Calculated properties

Calculations on Rb2Si4O9 (P63/m) (gap: G0W0, wavelength: 193, thickness: 500) with r2SCAN with independent particles and G0W0's gap, at 193 nm yield an index of refraction at λ = 193 nm (if hν is below the direct bandgap) of 1.66 and a Δn at 193 nm (for hν < direct E_g) of 0.023.
With r2SCAN+rVV10 with independent particles and G0W0's gap, at 193 nm, we obtain for H2SiCO (Cmc21) (gap: G0W0, wavelength: 193, thickness: 500) an index of refraction at λ = 193 nm (if hν is below the direct bandgap) of 1.80 and a Δn at 193 nm (for hν < direct E_g) of 0.184.